DFT results

Compound & Symmetry & Case & Method & ²⁷Al nuclear quadrupole coupling constant (NQCC) [MHz] & Spin-up minus spin-down electron count in the atom's Voronoi cell [electrons] \\
\hline
wurtzite AlN & P6$_{3}$mc & manganese at the aluminum position, charge 0, spin 2, about C3v symmetry, nucleus: Al with 4 N at 1.86 to 1.90 Å, 3.13 Å from the atom with the most spin, mean of 6 alike & DD-PBE0 on HSE06 geometries & 2.35 & 0.012 \\
θ-Al2O3 & C2/m & N on O's site next to a vacancy of Al, charge +3, spin 1/2, on the Al site with 4 O at a mean 1.77 Å and the O site with 3 Al at a mean 1.83 Å, about Cs symmetry, nucleus: Al with 6 O at 1.82 to 2.17 Å, 3.08 Å from the atom with the most spin & PBEsol on HSE06 geometries & 4.47 & 0.004 \\